Calculated properties

Li2Ga2S3Se in C2, +2.25% shear strain between [001] and [010]
functional: HSE06 hybrid DFT
calculated Eg^dir: 3.909 eV

Pb4HgSe2Te3 in R3m
functional: r2SCAN+rVV10
atomic volume: 30.8 Å3/atom

hexagonal TaPd3 in P63/mmc
functional: HSE06 hybrid DFT
electronic DOS in a window of about ±0.2 eV centered on the Fermi energy: 0.392 states/eV per atom

orthorhombic YSc2GaN4 in Pmmm, lattice fixed to that of YSc2InN4
functional: TASK
calculated Eg^dir: 1.472 eV

orthorhombic In4As3Bi in Amm2
functional: r2SCAN meta-GGA
Hill shear modulus: 24.36 GPa
modulus of elasticity (Hill average): 62.90 GPa
Poisson's ratio (Voigt–Reuss–Hill average): 0.291
longitudinal sound speed in the polycrystalline material: 3.708 km s⁻¹
polycrystalline shear wave velocity: 2.014 km s⁻¹
θD from the mean sound velocity: 213.3 K

alpha-beryllium monoxide
functional: DFT (PBEsol)
calculated E_gap: 7.51 eV
measured: band gap 10.4 eV

monoclinic Cd3HgZn2Se6 in Cm
functional: Stillinger-Weber (force field)
atomic volume: 26.0 Å3/atom

Sc4IrAu in P4/mmm, on the lattice of Ti4IrAu
functional: r2SCAN meta-GGA
remark: doubtful: the run may have ended in a false, metastable or unconverged electronic or spin state; without LO-TO splitting
top zone-centre optical mode: 303 cm⁻¹